First-principles data

When the initial uptake of Mo(C6H6)2 after the inhibitor acetylacetone (enol) (100 Pa; a layer with a one-molecule gap in each cell wherever it stays) on bare Mo(110) versus amorphous Si3N4 with 4.3 NH2 and 4.3 NH per nm² (precursor at 10 Pa) is calculated with transition-state theory on rev-vdW-DF2//r2SCAN+rVV10 (no better than guessing on published processes) (remark: this method missed its lab check on sticking probabilities; first steps on ideal surfaces, not a film's selectivity; one patch of a glass that a learned potential made; the limits are for a further step that takes 1 s or no time; the slab has a lower form; this approach missed its lab check on selectivity; uptake on Mo(110) is rough; uptake on Si3N4 may be too low), the log10 uptake-rate ratio, Mo(110) over Si3N4, at 150 °C (lower bound) is -5.6, the log10 uptake-rate ratio, Mo(110) over Si3N4, at 250 °C (lower bound) is -4.5, the log10 uptake-rate ratio, Mo(110) over Si3N4, at 350 °C (lower bound) is -3.7, the log10(uptake rate on Mo(110) / uptake rate on Si3N4) at 150 °C, upper limit is -2.1, the log10(uptake rate on Mo(110) / uptake rate on Si3N4) at 250 °C, upper limit is -1.8 and the log10(uptake rate on Mo(110) / uptake rate on Si3N4) at 350 °C, upper limit is -1.6.